When Rh3Tl2S2 in No. 166 (r²SCAN geometry) is calculated with r2SCAN + Boltzmann transport with a constant relaxation time (remark: this method missed its lab check on Hall coefficients for a constant mean free path), the ordinary weak-field Hall coefficient at 295 K (negative if electron-like) (field along a) is 4.95 ×10⁻¹⁰ m³/C, the ordinary weak-field Hall coefficient at 295 K (negative if electron-like) (field along c) is 10.3 ×10⁻¹⁰ m³/C and the ordinary weak-field Hall coefficient at 295 K (negative if electron-like) (averaged over directions) is 6.73 ×10⁻¹⁰ m³/C.

When the oxidation of the Ge–Si bond in the SiGe cluster model Ge(SiH3)(OH)2-SiH3 by H2O2 in aqueous solution (1 further explicit water, etchant at 1 mol/L, multistep oxidation) is calculated with ωB97M-V/SMD//B3LYP-D4 (remark: this method missed its lab check), the Gibbs energy of the product complex relative to the separated reactants (25 °C) is -441.5 kJ/mol.

When an isolated neutral V–Au atom pair (lowest electronic state found, relative to the separated-atom limit) is calculated with scalar-relativistic PBE0 (remark: not checked against measurements), the interaction energy (2.2 Å apart) is -1.882 eV.

We ran rev-vdW-DF2//r2SCAN+rVV10 on the etch step CCl4(g) → CCl (on 4 Nb) + 3 Cl (each on 3 Nb) (CCl4 breaking its C-Cl bond) on bare Nb(110) (1.23 nm² cell) (remark: not checked against measurements) and found that its reaction energy (from the separated reactants to the product) is -10.40 eV.

We ran PBE0-D3(BJ)//ωB97X-D3(BJ) on gaseous Ir(OAc)2⁻ (singlet, anion of: bis(acetato)iridium) and found that its electronic energy of the triplet relative to the singlet is 0.18 eV.

When SiH4 adsorbed on bare Ni(111) (coverage 1.20 per nm², reacted: split into SiH3 (on Ni) and H (on Ni), 1 Si-H bond opened) is calculated with r2SCAN+rVV10, the nonlocal dispersion term of the adsorption energy is -0.30 eV.

We ran B2GP-PLYP-D3(BJ)//ωB97X-D3(BJ) on the gas-phase dissociative electron attachment e⁻ + Si(O)Me → SiO + CH3⁻ (remark: not checked against measurements) and found that its thermochemical threshold energy at 0 K is 0.96 eV.

We ran RPBE//rev-vdW-DF2 on cyclo[CCCH2CH2CHCHCH2CH]* → cyclo[CCCH2CH2CCHCH2CH]* + H* on Rh(211) (remark: not checked against measurements) and found that its reaction energy (each species adsorbed separately) is 0.49 eV.